Computed values

Crystal & Symmetry & Case & Method & Minimum H-B distance [Å] & Offset of the hydrogen atom from the closest occupied boron site (perfect-crystal position) [Å] & Separation between the hydrogen atom and the closest vacant titanium lattice site [Å] \\
\hline
titanium diboride (TiB$_2$) & P6/mmm & V_Ti–H complex, H coordinated by 1 B & r2SCAN meta-GGA & 1.38 & 1.42 & 1.5 \\